First-principles data

| compound | space group | system | theory | nearest-neighbor distance of Be in bulk, q = -1 [Å] | Löwdin charge of Be in the bulk, charge state -1 [e] |
|---|---|---|---|---|---|
| GaAs | F-43m | Be on Ga's site at the As core of the Frank partial of vacancy type, Burgers vector 1/3⟨111⟩, line along ⟨110⟩, fault plane (111), lowest core structure found, one defect per 16.0 Å of line | r²SCAN | 2.29 | 1.36 |